[r2SCAN] MgSbSe2I (space group C2/m), (100) facet, 6.6 Å thick film: CBM depth below vacuum = 4.53 eV